PET-OMAD-S (machine-learned potential) gives orthorhombic CaCu$_{3}$PdZn$_{2}$ [Fmm2] a shear modulus (Hill average) of 36.09 GPa, a Young's modulus (Hill average) of 96.76 GPa, a highest zone-centre vibration of the computed cell of 263.4 cm⁻¹, an energy of mixing from CaCu4Zn2 and CaPd4Zn2 in the I4/mmm structure of -25.51 meV/atom, a Poisson's ratio (Hill average) of 0.341 and a longitudinal speed of sound in a polycrystal of 4.447 km/s. EAM (force field) gives monoclinic Ag$_{8}$Cu [C2/m] a shear modulus (Hill average) of 30.41 GPa, a Young's modulus (Hill average) of 83.46 GPa, a Poisson's ratio (Hill average) of 0.372, a longitudinal speed of sound in a polycrystal of 3.803 km/s, a transverse speed of sound in a polycrystal of 1.715 km/s and an elastic Debye temperature of 226.0 K. GGA-PBEsol predicts that Zn2PBr [I-42d] has a shear modulus (Hill average) of 19.25 GPa, a Young's modulus (Hill average) of 51.01 GPa, an elastic constant C11 of 61.08 GPa, an elastic constant C12 of 40.96 GPa, an elastic constant C13 of 40.05 GPa and an elastic constant C33 of 75.10 GPa. GGA-PBEsol predicts that triclinic Lu$_{4}$Sc$_{2}$IrO$_{12}$ [P1] has a shear modulus (Hill average) of 69.78 GPa, a Young's modulus (Hill average) of 182.8 GPa, a highest zone-centre vibration of the computed cell of 714.9 cm⁻¹, a largest spin moment on one atom of 1.265 μB, an energy of mixing from Sc6IrO12 and Lu6IrO12 in the R-3 structure of 4.924 meV/atom and a Poisson's ratio (Hill average) of 0.310. PET-MAD-S 1.6 (machine-learned potential) gives trigonal Pb$_{2}$CdSeTe$_{2}$ [P3m1] a shear modulus (Hill average) of 15.13 GPa, a Young's modulus (Hill average) of 40.47 GPa, an elastic constant C11 of 61.51 GPa, an elastic constant C12 of 36.49 GPa, an elastic constant C13 of 31.68 GPa and an elastic constant C33 of 53.52 GPa. PET-OMat-S (machine-learned potential) gives cubic Ta$_{4}$NiPt$_{3}$Si$_{4}$ [P-43m] a shear modulus (Hill average) of 21.19 GPa, a Young's modulus (Hill average) of 61.07 GPa, a highest zone-centre vibration of the computed cell of 296.9 cm⁻¹, a Poisson's ratio (Hill average) of 0.441, a longitudinal speed of sound in a polycrystal of 4.104 km/s and a transverse speed of sound in a polycrystal of 1.334 km/s. MACE-MPA-0 (machine-learned potential) gives monoclinic Zr$_{4}$ZnIn [C2/m] a shear modulus (Hill average) of 39.25 GPa, a Young's modulus (Hill average) of 104.7 GPa, a Poisson's ratio (Hill average) of 0.334, a longitudinal speed of sound in a polycrystal of 4.739 km/s, a transverse speed of sound in a polycrystal of 2.367 km/s and an elastic Debye temperature of 284.2 K. PET-OMat-S (machine-learned potential) gives KGaH2 [Cmcm] a shear modulus (Hill average) of 11.54 GPa, a Young's modulus (Hill average) of 28.68 GPa, a Poisson's ratio (Hill average) of 0.242, a longitudinal speed of sound in a polycrystal of 3.714 km/s, a transverse speed of sound in a polycrystal of 2.166 km/s and an elastic Debye temperature of 269.4 K. GGA-PBEsol gives Sr2ZnAsSb [Cmc21] a shear modulus (Hill average) of 26.30 GPa, a Young's modulus (Hill average) of 64.11 GPa, a highest zone-centre vibration of the computed cell of 220.4 cm⁻¹, a Poisson's ratio (Hill average) of 0.219, a longitudinal speed of sound in a polycrystal of 3.829 km/s and a transverse speed of sound in a polycrystal of 2.297 km/s. SevenNet-l3i5 (machine-learned potential) predicts that orthorhombic PbCd$_{7}$S$_{8}$ [Amm2] has a shear modulus (Hill average) of 11.40 GPa, a Young's modulus (Hill average) of 31.70 GPa and a Poisson's ratio (Hill average) of 0.391. SevenNet-0 (machine-learned potential) gives V2WRh [P4/mmm] a shear modulus (Hill average) of 43.70 GPa, a Young's modulus (Hill average) of 123.0 GPa, an elastic constant C11 of 250.9 GPa, an elastic constant C12 of 198.7 GPa, an elastic constant C13 of 200.3 GPa and an elastic constant C33 of 285.1 GPa. CHGNet 0.3.0 (machine-learned potential) gives monoclinic MoW$_{2}$Al$_{3}$O$_{12}$ [C2/m] a shear modulus (Hill average) of 66.75 GPa, a Young's modulus (Hill average) of 176.5 GPa, a highest zone-centre vibration of the computed cell of 778.0 cm⁻¹, a Poisson's ratio (Hill average) of 0.322, a longitudinal speed of sound in a polycrystal of 6.312 km/s and a transverse speed of sound in a polycrystal of 3.233 km/s. PET-MAD-S 1.6 (machine-learned potential) predicts that Cu4P4As7N [P1] has a shear modulus (Hill average) of 34.86 GPa, a Young's modulus (Hill average) of 91.35 GPa, a highest zone-centre vibration of the computed cell of 661.4 cm⁻¹, an energy of mixing from CuPN2 and CuPAs2 in the I-42d structure of 98.00 meV/atom, a Poisson's ratio (Hill average) of 0.310 and a longitudinal speed of sound in a polycrystal of 4.954 km/s. r²SCAN predicts that monoclinic Sr$_{2}$Zr$_{3}$O$_{8}$ [C2/m] has a shear modulus (Hill average) of 49.02 GPa, a Young's modulus (Hill average) of 128.8 GPa, a Poisson's ratio (Hill average) of 0.314, a longitudinal speed of sound in a polycrystal of 6.145 km/s, a transverse speed of sound in a polycrystal of 3.200 km/s and an elastic Debye temperature of 428.6 K. MACE-MPA-0+D3(BJ) (machine-learned potential) gives AlInO2 [I4mm] a shear modulus (Hill average) of 40.21 GPa, a Young's modulus (Hill average) of 106.9 GPa, an energy of mixing from InO and AlO in the I4/mmm structure of -14.02 meV/atom and a Poisson's ratio (Hill average) of 0.329. Stillinger-Weber (force field) predicts that tetragonal Zn$_{5}$SSe$_{2}$Te$_{2}$ [I-4m2] has a shear modulus (Hill average) of 32.41 GPa, a Young's modulus (Hill average) of 85.75 GPa, an elastic constant C11 of 142.7 GPa, an elastic constant C12 of 51.64 GPa, an elastic constant C13 of 61.00 GPa and an elastic constant C33 of 100.6 GPa.